Simulation summary

HSE run on NaCaSmBr6 (space group P-31c) (remark: 4f levels left out) finished: calculated least direct gap = 5.28 eV
r²SCAN+rVV10 run on Ba1 Pb5 S6 (space group No. 12) finished: energy above hull = 6 meV/atom, cohesive energy = 3.98 eV/atom, density = 6.93 g/cm³, formation energy with spin-orbit coupling = -0.860 eV/atom
r²SCAN run on Ho1 Pd2 Sn1 (space group No. 225) finished: bulk modulus = 123 GPa
r²SCAN+rVV10 run on Ag2 Cd3 Cl8 (space group No. 12) finished: nearest neighbours (Ag–Cl) = 2.51 Å, nearest neighbours (Cd–Cl) = 2.59 Å